Simulation summary

SiO$_{2}$(101) (α-cristobalite, 4.9 single silanols/nm²), band of the O-H stretch of hydrogen-bonded OH bonded to Hf and Si (one mode per cell) at the reacting site before the step O-HfCl3* + H2S → O-HfCl2(SH)* + HCl (earlier: HfCl4 binds at O-H and loses Cl as HCl), computational cell 1.6 nm² in area | GGA-PBEsol | average interatomic distance in the bonds that stretch 0.998 angstrom